Computed values

* a-InGaZnO4 obtained at a quenching rate of 3 K ps⁻¹, O atom (neighbours Zn at 1.95 Å (which has 4 O), In at 2.01 Å (4 O), In at 2.09 Å (5 O)), defect-free quenched configuration #2, spectral broadening 1 eV, measured ZnO peak used as the energy calibration standard: r²SCAN with a full core hole (remark: such values missed their lab check; a learned potential made the glass) rising-edge energy at 0.25 Mb in the O K-edge absorption spectrum 530.99 eV, centroid energy of the O K-edge absorption spectrum between 528 and 548 eV 538.20 eV, X-ray absorption peak energy Ep (O K edge, 1st of 2 peaks) 532.6 eV, O K-edge NEXAFS peak energy (2nd peak out of 2) 539.0 eV